ωB97M-V/SMD//B3LYP-D4 predicts that the first saddle point along the reaction coordinate for Si–Ge cleavage by OH⁻ in water (SiGe modeled as a SiH2(OH)-GeH3 cluster) (3 further explicit waters, etchant at 1 mol/L, associative path; at this point: Si-O forms) has a Wiberg bond index (WBI) for the Si-Ge bond to the departing group of 0.94, an IAO partial charge of the central Si of 0.92 e, a q_IAO(leaving Ge) of 0.17 e and a Wiberg bond index (WBI) for the incipient Si–O bond of 0.10.

ωB97M-V/SMD//B3LYP-D4 gives the first transition state in the aqueous oxidation of the Si-Ge bond of SiH2(OH)-Ge(SiH3)3 (a cluster model of SiGe) by HO2⁻ (3 further explicit waters, etchant at 1 mol/L, multistep oxidation; at this point: Si-O forms) a Wiberg bond index (WBI) for the Si-Ge bond to the departing group of 0.91, an IAO partial charge of the central Si of 0.94 e, a q_IAO(leaving Ge) of -0.34 e and a Wiberg bond index (WBI) for the incipient Si–O bond of 0.15.

ωB97M-V/SMD//B3LYP-D4 gives the first transition state in the aqueous cleavage of the Si-Ge bond of Si(GeH3)(OH)2-GeH3 (a cluster model of SiGe) by OH⁻ (3 further explicit waters, etchant at 1 mol/L, associative path; at this point: Si-O forms) a Wiberg bond index (WBI) for the Si-Ge bond to the departing group of 0.88, an IAO partial charge of the central Si of 1.19 e, a q_IAO(leaving Ge) of 0.14 e and a Wiberg bond index (WBI) for the incipient Si–O bond of 0.16.

ωB97M-V/SMD//B3LYP-D4 predicts that the second transition state for cleavage of the Si–Ge bond in the SiGe cluster model Si(GeH3)3-GeH3 by HF2⁻ in water (3 further explicit waters, etchant at 1 mol/L, associative path; at this point: Si-Ge breaks) has a Wiberg bond index (WBI) for the Si-Ge bond to the departing group of 0.05, an IAO partial charge of the central Si of 0.63 e and a q_IAO(leaving Ge) of -0.39 e.